First-principles data

- regular Al-O bond near the interface of orthorhombic Hf0.5Zr0.5O2(100) on amorphous Al2O3, 1.1 Å into the amorphous Al2O3 from interface 1, total charge 0, reaction: Al-O + H2 → Al-H + H-O: r2SCAN+rVV10 (remark: one path at one site in one model; an end point may not be fully relaxed; not checked against measurements) relative energy of the initial state (zero: separated neutral site and H$_2$ gas molecule) 1.77 eV, E$_{TS}$ − E(site⁰) − E(H$_2$, gas) 2.49 eV, formation energy of the final state from the neutral site and gas-phase H$_2$ 2.11 eV
- normal C-C bond near the interface between SiO$_2$ and the polar faces of 4H-SiC (model 4), 1.1 Å into the 4H-SiC from interface 1, the Si face, (0001), of 4H-SiC against SiO2, total charge 0, reaction: C-C + H2 → C-H + H-C: hybrid DFT (HSE06) (remark: one path at one site in one model; not checked against measurements) relative energy of the initial state (zero: separated neutral site and H$_2$ gas molecule) 0.23 eV, E$_{TS}$ − E(site⁰) − E(H$_2$, gas) 3.65 eV, formation energy of the final state from the neutral site and gas-phase H$_2$ -0.10 eV
- O vacancy near the interface of HfO$_2$/SiO$_2$ on Si(001), 0.3 Å into the Si from interface 1, the upper (001) face of Si against SiO2, total charge 0, reaction: Si-Si + H2 → Si-H + H-Si: hybrid DFT (HSE06) (remark: one path at one site in one model; not checked against measurements) relative energy of the initial state (zero: separated neutral site and H$_2$ gas molecule) -0.20 eV, E$_{TS}$ − E(site⁰) − E(H$_2$, gas) 2.19 eV, formation energy of the final state from the neutral site and gas-phase H$_2$ 0.63 eV
- oxygen vacancy near the a-SiO$_2$/a-InGaZnO$_4$ interface, 0.8 Å into the amorphous InGaZnO4 from interface 1, total charge 0, reaction: among the atoms of the O vacancy + H2, a step that breaks Ga-H, In-O, In-O, In-Si and O-H and forms Ga-H, In-O, In-O and Si-H: DFT (r2SCAN) (remark: one path at one site in one model; not checked against measurements) relative energy of the initial state (zero: separated neutral site and H$_2$ gas molecule) -0.42 eV, formation energy of the final state from the neutral site and gas-phase H$_2$ -0.70 eV
- regular hafnium-oxygen bond near the interface of amorphous HfO$_2$ on amorphous SiO$_2$, 2.1 Å into the amorphous HfO2 from interface 1, total charge 0, reaction: Hf-O + H2 → Hf-H + H-O: hybrid DFT (HSE06) (remark: one path at one site in one model; not checked against measurements) relative energy of the initial state (zero: separated neutral site and H$_2$ gas molecule) 0.42 eV, E$_{TS}$ − E(site⁰) − E(H$_2$, gas) 2.29 eV, formation energy of the final state from the neutral site and gas-phase H$_2$ 1.99 eV
- an O vacancy near the interface of amorphous HfO2 on amorphous In3GaZn2O8, 2.9 Å into the amorphous In3GaZn2O8 from interface 1, total charge 0, reaction: the O vacancy + H2 → 2 H on its cations: HISS (remark: one path at one site in one model; the reactants have a lower arrangement; not checked against measurements) relative energy of the initial state (zero: separated neutral site and H$_2$ gas molecule) 0.96 eV
- oxygen vacancy near the a-Al$_2$O$_3$/a-InGa$_3$Zn$_2$O$_8$ interface, 6.7 Å into the amorphous InGa3Zn2O8 from interface 2, total charge 0, reaction: the O vacancy + H2 → 2 H on its cations: RPBE (remark: one path at one site in one model; not checked against measurements) relative energy of the initial state (zero: separated neutral site and H$_2$ gas molecule) 0.95 eV, E$_{TS}$ − E(site⁰) − E(H$_2$, gas) 2.11 eV, formation energy of the final state from the neutral site and gas-phase H$_2$ 1.42 eV
- regular zinc-oxygen bond near the interface of amorphous Al$_2$O$_3$ on amorphous InGaZn$_4$O$_7$, 0.2 Å into the amorphous Al2O3 from interface 1, total charge 0, reaction: Zn-O + H2 → Zn-H + H-O: hybrid DFT (HSE06) (remark: one path at one site in one model; not checked against measurements) relative energy of the initial state (zero: separated neutral site and H$_2$ gas molecule) 0.73 eV, E$_{TS}$ − E(site⁰) − E(H$_2$, gas) 2.31 eV, formation energy of the final state from the neutral site and gas-phase H$_2$ 1.97 eV
- oxygen vacancy near the a-HfO$_2$/a-Al$_2$O$_3$ interface, 0.1 Å into the amorphous Al2O3 from interface 1, total charge 0, reaction: the O vacancy + H2 → 2 H on its cations: hybrid DFT (HSE06) (remark: one path at one site in one model; not checked against measurements) relative energy of the initial state (zero: separated neutral site and H$_2$ gas molecule) -0.18 eV, formation energy of the final state from the neutral site and gas-phase H$_2$ -1.39 eV
- O vacancy near the interface of nitrided SiO2 on Si(001), 1.1 Å into the Si from interface 1, total charge 0, reaction: Si-Si + H2 → Si-H + H-Si: hybrid DFT (HSE06) (remark: one path at one site in one model; not checked against measurements) relative energy of the initial state (zero: separated neutral site and H$_2$ gas molecule) 0.61 eV, E$_{TS}$ − E(site⁰) − E(H$_2$, gas) 2.49 eV, formation energy of the final state from the neutral site and gas-phase H$_2$ 0.77 eV
- regular Si-O bond near the interface of Al2O3 on Si(001), 0.0 Å into the Si from interface 1, the upper (001) face of Si against Al2O3, total charge 0, reaction: Si-O + H2 → Si-H + H-O: r2SCAN+rVV10 (remark: one path at one site in one model; not checked against measurements) relative energy of the initial state (zero: separated neutral site and H$_2$ gas molecule) 0.02 eV, E$_{TS}$ − E(site⁰) − E(H$_2$, gas) 2.40 eV, formation energy of the final state from the neutral site and gas-phase H$_2$ 1.87 eV
- oxygen vacancy near the a-Al$_2$O$_3$/a-SiO$_2$ interface, 6.1 Å into the amorphous SiO2 from interface 1, total charge 0, reaction: among the atoms of Si-Si + H2, a step that breaks H-H and forms Si-H and Si-H: HISS (remark: one path at one site in one model; may include a change elsewhere in the stack; not checked against measurements) relative energy of the initial state (zero: separated neutral site and H$_2$ gas molecule) 0.00 eV, formation energy of the final state from the neutral site and gas-phase H$_2$ -3.25 eV